Calculations on orthorhombic RbTiPO5 (space group Pna2_1) (at 10 GPa) with GGA-PBEsol (remark: doubtful) yield an average electron effective mass of 2.09 m_e.
Calculations on stannite Cu2HgSiTe4 (-2% uniaxial strain along [100]) with GGA-PBEsol yield a strain energy of 1.411 meV/atom and a tension-positive uniaxial stress of -0.795 GPa.
Calculations on orthorhombic Zr-Ta-V compound ZrTaV6 (space group Amm2) with HSE yield a near-Fermi-level density of states (DOS, window half-width ≈ 0.2 eV) of 0.828 states/eV per atom.
With HSE06+D3, we obtain for monoclinic C9H3Cl2NO2S (space group C2/c) (at 3 GPa) a computed band gap of 3.7 eV.
Calculations on rhombohedral strontium nitride Sr2N (space group R-3m) with r2SCAN+D3(BJ) yield a near-Fermi-level density of states (DOS, window half-width ≈ 0.2 eV) of 0.292 states/eV per atom and an average band velocity magnitude at EF of 5.089 10⁵ m/s.
With GGA-PBEsol, we obtain for monoclinic Co-Ni compound CoNi2 (space group C2/m) (-3% uniaxial strain along [010]) a magnetization M of 1.0 μ_B/atom.
Calculations on trigonal Cd2SSe (space group P3m1) (+3.38% shear strain between [11-20] and [1-100]) with DFT-LDA yield a hole effective mass (harmonic mean over directions) of 0.199 m_e.
With HSE, we obtain for tetragonal Cu-Al compound CuAl2 (space group I4/mmm) (remark: doubtful: differences from other cells or methods may come from unequal k-meshes, smearings or other settings) an elastic stiffness constant C11 of 140.4 GPa, an elastic stiffness constant C12 of 93.14 GPa, an elastic stiffness constant C13 of 68.13 GPa, an elastic stiffness constant C33 of 156.3 GPa and an elastic stiffness constant C44 of 5.07 GPa.
With r²SCAN, we obtain for monoclinic MoPO5 (space group C2/c) (at 4 GPa) a highest spin moment of any atom of 0.944 Bohr magnetons.
With GGA-PBEsol, we obtain for rhombohedral Mg2AgO6I (space group R3) (R3 order with 88% unlike pairs) a ΔE relative to the R3 ordered structure (100% unlike pairs) of 13.04 meV/atom.
Calculations on orthorhombic B8P6SbAs (space group Amm2) (-2.4% uniaxial strain along [001]) with GW (G₀W₀@r2SCAN) yield a computed minimum vertical band gap of 1.570 eV.
Calculations on orthorhombic titanium niobium carbide TiNb3C4 (space group Pmm2) with r2SCAN+D3(BJ)-ATM yield a near-Fermi-level density of states (DOS, window half-width ≈ 0.2 eV) of 0.436 states/eV per atom.
Calculations on La3AsOS2 (space group C2/m) with MACE-MPA-0+D3(BJ) (machine-learned potential) yield a lowest optical phonon frequency at Γ (imaginary shown as negative) of 58.19 cm-1.
Calculations on Sb4AlP5 (space group I-4m2) with r2SCAN+D3(BJ) yield a near-Fermi-level density of states (DOS, window half-width ≈ 0.2 eV) of 0.333 states/eV per atom.
Calculations on orthorhombic RuCo2GeSi2 (space group Amm2) (+2% uniaxial strain along [001]) with HSE yield a magnetization M of 0.3 μ_B/atom.
With DFT-LDA, we obtain for cubic Fe-W compound FeW3 (space group Fm-3m) a lowest optical phonon frequency at Γ (imaginary shown as negative) of 157.5 cm-1.
With GGA-PBEsol, we obtain for rutile GeO2 an average electron effective mass of 0.23 m_e.
With r²SCAN, we obtain for orthorhombic hafnium niobium iron germanide Hf2NbFe4Ge4 (space group Immm) (no spin) a near-Fermi-level density of states (DOS, window half-width ≈ 0.4 eV) of 0.795 states/eV per atom and an energy relative to the ferromagnetically initialized state of 300.9 meV per Fe atom.
Calculations on TaIn2 (space group P6222) with r2SCAN+SOC yield a near-Fermi-level density of states (DOS, window half-width ≈ 0.2 eV) of 0.637 states/eV per atom.
Calculations on monoclinic C6F6 (space group P2_1/c) with r²SCAN yield a computed band gap of 3.7 eV. Experiment gives C6F6 (fluorographene) an optical gap of 3.8 eV (298 K, sheets dispersed in acetone, band-to-band emission peak, photoluminescence).
With r²SCAN, we obtain for trigonal Mg2SiS4 (space group P-3m1) an energy at which optical absorption first reaches 10 per micrometre of 4.583 eV, a R(589 nm) of 16.14 %, a RI at 589 nm of 2.343, an extinction coefficient at 589 nm of 0.000, a RI at 193 nm of 2.859 and an extinction coefficient at 193 nm of 1.472.
With r²SCAN, we obtain for hexagonal LaCmBr3Cl3 (space group P-6) a magnetization M of 0.9 μ_B/atom.
Calculations on rhombohedral gold copper germanide Au2CuGe4 (space group R-3m) with GGA-PBEsol yield a near-Fermi-level density of states (DOS, window half-width ≈ 0.2 eV) of 0.394 states/eV per atom.
Calculations on monoclinic BiSbSe3 (space group Cm) with GGA-PBEsol (remark: doubtful) yield a hole effective mass (harmonic mean over directions) of 0.293 m_e.